Simulation summary

With r²SCAN+U, we obtain for low-temperature clinopyroxene LiVSi₂O₆ an electron mass (along b) of 33 m_e and an electron mass (at 7° from [101]) of 40 m_e.
Calculations on CaMgZn2H8 [P-3] with r²SCAN yield an electron mass (in the ab plane) of 1.2 m_e and an electron mass (along c) of 1.2 m_e.
Calculations on Rb2KTl3Br6 [C2/m] with r²SCAN+rVV10 yield an electron mass (at 20° from [10−1]) of 0.69 m_e and an electron mass (across that direction) of 0.39 m_e.
Calculations on C₄H₁₄F₄N₂O₂V [P1̄, #2] with r²SCAN+rVV10 yield an electron mass (at 4° from a) of 6.2 m_e and an electron mass (at 13° from [011]) of 28 m_e.
With r²SCAN, we obtain for barium cobalt nitride (BaCoN₃) [C2/m, #12] an electron mass (at 6° from a) of 2.7 m_e, an electron mass (along b) of 4.6 m_e and an electron mass (at 6° from the normal to the ab plane) of 19 m_e.
Calculations on CsCaVO4 [P21/m] with r²SCAN yield an electron mass (at 4° from a) of 4.6 m_e, an electron mass (along b) of 5.4 m_e and an electron mass (at 4° from the normal to the ab plane) of 18 m_e.
Calculations on CuCrGeS₄ [Imma, #74] with r²SCAN yield an electron mass (along c) of 0.57 m_e, an electron mass (along b) of 0.74 m_e and an electron mass (along a) of 0.96 m_e.
With r²SCAN+U+rVV10, we obtain for CaMnSnBr6 [P-31c] an electron mass (in the ab plane) of 0.84 m_e and an electron mass (along c) of 0.59 m_e.
Calculations on sodium lithium yttrium antimonide (NaLi₂YSb₂) [P3̄m1, #164] with r²SCAN yield an electron mass (in the ab plane) of 0.39 m_e and an electron mass (along c) of 0.91 m_e.
With r²SCAN+rVV10, we obtain for C₂₂H₂₆CdCl₂N₆O₁₂ [P1̄, #2] an electron mass (at 8° from a) of 7.7 m_e and an electron mass (at 3° from b) of 49 m_e.
Calculations on CaAs4 [P41212] with r²SCAN+rVV10 yield an electron mass (in the ab plane) of 0.80 m_e and an electron mass (along c) of 0.67 m_e.
Calculations on potassium yttrium uranium selenide (K₃Y₂USe₆) [C2/m, #12] with r²SCAN+rVV10 yield an electron mass (along a) of 0.42 m_e, an electron mass (along b) of 0.42 m_e and an electron mass (normal to the ab plane) of 0.71 m_e.